Calculated properties

DFT (LDA) gives BiIn<sub>2</sub>YTe<sub>6</sub> (Cm, no. 8) a theoretical band-gap energy of 0.20 eV.

r²SCAN+rVV10 gives TiSOCl<sub>6</sub> (P-1, no. 2) (under 1 GPa) a theoretical band-gap energy of 2.59 eV.

DFT (PBEsol) predicts that MgCdS<sub>2</sub> (Pmn2<sub>1</sub>, no. 31) has a theoretical band-gap energy of 1.97 eV.

HSE12s predicts that Co<sub>5</sub>SnAs<sub>2</sub> (Immm, no. 71) has a theoretical band-gap energy of 0.00 eV.

TM gives YGa<sub>3</sub> (I4/mmm, no. 139) a theoretical band-gap energy of 0.00 eV.

DFT (r2SCAN) predicts that AgSnGe<sub>2</sub>Te<sub>4</sub> (P2/m, no. 10) (uniaxial strain ε = -0.75% along [010]) has a theoretical band-gap energy of 0.00 eV.

hybrid DFT (HSE06) gives CeGd2In3 (P4/mmm) a theoretical band-gap energy of 0.00 eV.

TASK predicts that AlGaS<sub>2</sub>Te (Imm2, no. 44) has a theoretical band-gap energy of 2.95 eV.

DFT (PBEsol) gives MnF3 (Pm-3m) (spins ferromagnetic) a theoretical band-gap energy of 0.00 eV.

hybrid DFT (HSE06) gives CoPtNi2Si4 (I4mm) a theoretical band-gap energy of 0.00 eV.

TPSSh predicts that Cs2LiRhF6 (Fm-3m) has a theoretical band-gap energy of 3.48 eV.

rVV10 gives Ga<sub>7</sub>AlTe<sub>8</sub> (P3m1, no. 156) (at the lattice parameters of Ga<sub>7</sub>AlSe<sub>8</sub>) a theoretical band-gap energy of 0.00 eV.

N12 predicts that Ba2SrPbTe4 (P2/m) has a theoretical band-gap energy of 1.86 eV.

GW (G0W0 from PBEsol) gives Hf<sub>4</sub>ZrS<sub>10</sub> (C2/m, no. 12) a theoretical band-gap energy of 1.79 eV.

DFT (PBEsol) gives CsNiIrCl6 (P312) a theoretical band-gap energy of 1.02 eV.

hybrid DFT (HSE06) predicts that SnMoS<sub>2</sub>Se<sub>2</sub> (P-3m1, no. 164) has a theoretical band-gap energy of 0.00 eV.